Simulation summary

## Cu2Sn3 (P-3m1)
PET-OMAD-S (machine-learned potential) results
lowest ω_opt(Γ) (< 0 if imaginary): 60.68 1/cm

## FePt2Cd (P4/mmm)
DFT (PBEsol) results
lowest ω_opt(Γ) (< 0 if imaginary): 82.08 1/cm

## monoclinic Sn2Sc6SiTe3 (C2/m, #12), at 1.5 GPa
DFT (PBEsol) results
lowest ω_opt(Γ) (< 0 if imaginary): 64.68 1/cm

## monoclinic KSeO2F (P21/m, #11)
MACE-MPA-0 (machine-learned potential) results
lowest ω_opt(Γ) (< 0 if imaginary): 44.38 1/cm

## NaTlS (P3m1)
DFT (PBEsol) results
lowest ω_opt(Γ) (< 0 if imaginary): 105.5 1/cm
orientationally averaged electronic relative permittivity εr,∞: 6.677
directionally averaged long-wavelength refractive index: 2.584
Δn (ne − no): -0.202

## monoclinic TiGa3AlO8 (Cm, #8), at 10 GPa
DFT (PBEsol) results
lowest ω_opt(Γ) (< 0 if imaginary): 64.31 1/cm
orientationally averaged electronic relative permittivity εr,∞: 4.284
directionally averaged long-wavelength refractive index: 2.070

## trigonal Sn2ZrS2Se4 (P3m1, #156), uniaxial [0001] strain of -2.4%
rVV10 results
lowest ω_opt(Γ) (< 0 if imaginary): 22.80 1/cm

## monoclinic InAl2GaAsBi3 (Pm, #6)
DFT (PBEsol) results
lowest ω_opt(Γ) (< 0 if imaginary): 15.16 1/cm

## tetragonal GaCo2Y3 (P4/mmm, #123), lattice fixed to that of Sc3Co2Ga
HSE06 hybrid DFT results
lowest ω_opt(Γ) (< 0 if imaginary): 86.97 1/cm

## Zr4PdHg (P4/mmm)
SevenNet-l3i5 (machine-learned potential) results
lowest ω_opt(Γ) (< 0 if imaginary): 53.65 1/cm

## monoclinic Cu2Te2S (C2/m, #12), -3% biaxial strain parallel to (001)
r2SCAN meta-GGA results
lowest ω_opt(Γ) (< 0 if imaginary): 42.42 1/cm

## In2Ga2S5Se (C2), -4.5% uniaxial strain along [100]
DFT (PBEsol) results
lowest ω_opt(Γ) (< 0 if imaginary): 53.27 1/cm

## rhombohedral BiTlTe2 (R3m, #160)
r2SCAN meta-GGA results
lowest ω_opt(Γ) (< 0 if imaginary): 36.86 1/cm

## hexagonal GaPt2Hf (P63/mmc, #194), lattice fixed to that of TiPt2Ga
r2SCAN meta-GGA results
lowest ω_opt(Γ) (< 0 if imaginary): 68.61 1/cm

## rhombohedral ordered AlP0.4As0.4Sb0.2 (R3m, #160)
r2SCAN meta-GGA results
lowest ω_opt(Γ) (< 0 if imaginary): 49.68 1/cm
mean phonon thermal conductivity κph at a temperature of 300 K: 35.99 W/mK
lattice thermal conductivity perpendicular to the c axis at 300 K: 44.55 W/mK
orientation-averaged phonon thermal conductivity at 300 K for isotopically pure material: 36.33 W/mK

## cubic RhTa3 (Fm-3m, #225)
r2SCAN meta-GGA results
lowest ω_opt(Γ) (< 0 if imaginary): 152.5 1/cm

## B2 MnNi (Pm-3m, #221), uniaxial [111] strain of +4.5%
HISS results
lowest ω_opt(Γ) (< 0 if imaginary): 216.4 1/cm

## trigonal Ni3Ba2 (P-3m1, #164)
DFT (PBEsol) results
lowest ω_opt(Γ) (< 0 if imaginary): 27.73 1/cm

## tetragonal CuZn2 (P4/nmm, #129), -3.6% biaxial strain parallel to (001)
r2SCAN meta-GGA results
lowest ω_opt(Γ) (< 0 if imaginary): 74.61 1/cm

## monoclinic Al2InNAs2 (Cm, #8)
DFT (PBEsol) results
lowest ω_opt(Γ) (< 0 if imaginary): 61.00 1/cm

## gamma-TiAl (P4/mmm), +1.2% shear strain between [001] and [110]
r2SCAN meta-GGA results
lowest ω_opt(Γ) (< 0 if imaginary): 277.6 1/cm

## rhombohedral ordered Mg0.4Cd0.2Zn0.4S (R3m, #160)
r2SCAN meta-GGA results
lowest ω_opt(Γ) (< 0 if imaginary): 34.07 1/cm

## monoclinic HgCu2SiSeTe3 (Cm, #8)
r2SCAN meta-GGA results
lowest ω_opt(Γ) (< 0 if imaginary): 31.45 1/cm

## trigonal BaLaKF6 (P3, #143)
PET-MAD-S 1.6 (machine-learned potential) results
remark: doubtful
lowest ω_opt(Γ) (< 0 if imaginary): 33.75 1/cm

## tetragonal Zn2AgMg (I4/mmm, #139)
PET-MAD-S 1.6 (machine-learned potential) results
lowest ω_opt(Γ) (< 0 if imaginary): 113.5 1/cm

## trigonal ordered Rb0.5Na0.5ZnBi (P-3m1, #164)
DFT (PBEsol) results
lowest ω_opt(Γ) (< 0 if imaginary): 42.29 1/cm

## tetragonal Bi3O4Cl (P4/mmm, #123)
DFT-LDA results
lowest ω_opt(Γ) (< 0 if imaginary): 55.67 1/cm
orientationally averaged electronic relative permittivity εr,∞: 6.484
directionally averaged long-wavelength refractive index: 2.546

## Ga6AlSb7 (R3m)
DFT (PBEsol) results
lowest ω_opt(Γ) (< 0 if imaginary): 25.63 1/cm
mean phonon thermal conductivity κph at a temperature of 300 K: 24.58 W/mK
lattice thermal conductivity perpendicular to the c axis at 300 K: 26.10 W/mK
κL along the c axis at 300 K: 21.53 W/mK
orientation-averaged phonon thermal conductivity at 300 K for isotopically pure material: 25.10 W/mK

## trigonal AgYSe2 (P-3m1, #164)
DFT (PBEsol) results
lowest ω_opt(Γ) (< 0 if imaginary): 51.59 1/cm

## beta-cristobalite SiO2 (I-42d, #122), (110) plane strained biaxially by +4.5%, remaining dimensions unchanged
DFT (PBEsol) results
lowest ω_opt(Γ) (< 0 if imaginary): 86.76 1/cm

## tetragonal CuNaS (P4/nmm, #129)
DFT (PBEsol) results
lowest ω_opt(Γ) (< 0 if imaginary): 90.36 1/cm

## rhombohedral InYS2 (R-3m, #166), lattice fixed to that of ScInS2
MACE-MPA-0 (machine-learned potential) results
lowest ω_opt(Γ) (< 0 if imaginary): 58.14 1/cm